r2SCAN+rVV10 predicts that Mg3In2Cl8 [R-3m, No. 166] has a volume of 27.1 Å³ per atom.

MS2 predicts that Lu6MgPt7 [R-3] has a net moment of 0.00 μB per atom.

r2SCAN predicts that ScPtP [P-62m, No. 189] has a density of 9.44 g/cm³, a cohesive energy of 5.70 eV/atom and a states at Fermi level of 0.132 per eV per atom.

r2SCAN gives Ta6SnC5 [P-3m1, No. 164] a volume of 12.7 Å³ per atom.

r2SCAN predicts that Th2As3S [P2_1/m, No. 11] has a bulk modulus of 102 GPa.

r2SCAN predicts that Co3Ni2Pt [P-1, No. 2] has a bulk modulus of 223 GPa.

PBEsol predicts that Mg2Co2NiSi [Cmcm, No. 63] has a bulk modulus of 142 GPa.

HSE06 gives CrW2Mo2O15 [P-1, No. 2] a calculated band gap of 3.18 eV.

r2SCAN predicts that Hf12TlC8Sb8 [R-3m, No. 166] has a bulk modulus of 58 GPa.

r2SCAN predicts that Ca7Al4Ge6 [Cmmm, No. 65] has a density of 3.33 g/cm³, an energy above competing phases of 25 meV/atom, a cohesive energy of 3.68 eV/atom and a states at Fermi level of 0.32 per eV per atom.

PBEsol gives a (2-1-11)-oriented Ta6CN2 surface [P312, No. 149] a surface energy of 2.83 J/m².

r2SCAN+rVV10 gives NaSrAlH2F4 [P321, No. 150] an energy of formation of -2.69 eV per atom.